{"formula": "reconstructed m-HfO₂(001) (initially bare) with 0.9 per nm² of O→2 F substitutions", "case": "recoil ejection of HfF from the surface, HfF (bridging ligands included) given a 18.98 eV kick normal to and out of the surface, 5 Hf-O and 1 F-Hf bonds to the surface, Hf lying 1.20 Å below the top atom, 1.06 nm² lateral cell, 0 K, one MD run, desorbing fragment = kicked atoms with retained ligands, minus any fragments that broke loose", "xc": "r2SCAN molecular dynamics", "restoring force on the departing fragment at 13.65 fs [eV/Å]": 6.05, "restoring force on the departing fragment at 24.95 fs [eV/Å]": 6.18, "restoring force on the departing fragment at 39.68 fs [eV/Å]": 4.63, "restoring force on the departing fragment at 55.91 fs [eV/Å]": 3.31, "restoring force on the departing fragment at 73.56 fs [eV/Å]": 5.82, "restoring force on the departing fragment at 95.94 fs [eV/Å]": 3.17}
{"formula": "α-cristobalite SiO2(101) with 4.9 single silanols per nm²", "case": "band of the Hf-O stretch of OH bonded to Ga and Hf (mixed with the skeletal bend at Ga bonded to two C and two O; one mode per cell) at the reacting site after the step Hf-O-H* + GaMe3 → Hf-O-GaMe2* + CH4 (earlier: HfCl4 binds at O-H and loses Cl as HCl, then H2O replaces the grafted group's Cl with OH, releasing HCl (three times)), 1.6 nm² cell", "xc": "r2SCAN+rVV10", "remark": "the product may have lower forms", "average length of the bonds undergoing the stretching vibration [Å]": 2.026, "longitudinal Cartesian force constant between the bonded atoms [eV/Å²]": 14.6, "participation of the named motion in the band [%]": 55}